low-density a-InGaZnO4 model with ρ = 4.75 g·cm⁻³, Ga atom (neighbours O at 1.83, 1.85 and 1.86 Å; H at 1.60 Å; nearest metal Zn at 3.12 Å; 1.6 Å from the defect) at an O vacancy holding one H (charge +1; as H on metal; the missing O was bonded to 2 In, 1 Ga and 1 Zn; nearest metals Zn at 2.1 Å, Ga at 2.2 Å, In at 2.6 Å, In at 2.7 Å and Ga at 3.3 Å)
functional: r2SCAN ΔSCF
remark: not checked against measurements; a learned potential made the glass; without the cell's charged background, about 0.2 eV higher per unit of positive charge
Ga 2p core-level binding energy shift relative to the Ga average in the defect-free film: -0.10 eV